Simulation summary

compound & symmetry & system & method & remark & result \\
\hline
Cu₂Mn & Pnma & +4.5% [100] uniaxial strain & SevenNet-0 (machine-learned potential) & doubtful: it relaxed to a cell whose proportions differ from the given one's by over 8% & volume 12.8 Å^3/atom \\
CoRuMo₂Ta₄ & R-3m & - & MACE-MPA-0 (machine-learned potential) & without LO-TO splitting & ω_max(Γ) 231 cm⁻¹ \\